Calculated properties

We ran r2SCAN+D3(BJ)-ATM on LiAg3O2 in Amm2 (remark: doubtful: the cell and its end members may not have kept one structure) and found that its ΔE_mix vs. P42/mnm Li2O and P42/mnm Ag2O is -30.72 meV atom⁻¹.